Simulation summary

cadmium mercury sulfide CdHg6S7 in R3m, no. 160 | mBEEF (remark: doubtful: it includes the strain energy of another functional's geometry) | ΔE_f: -0.24 eV per atom
intermetallic HfTi3Mo2Pt2 in I4mm, no. 107, ε_biax = +2.4% in the (110) plane | r²SCAN | cell volume per atom: 16.6 Å3/atom
intermetallic YCu2Zn3 in P6/mmm, no. 191 | HISS | DOS within ~0.2 eV of E_F: 0.360 states/eV per atom
gallium aluminum phosphide Ga3AlP4 in R3m, no. 160, -0.8% strain applied along the [0001] axis | HSEsol | calculated bandgap: 2.08 eV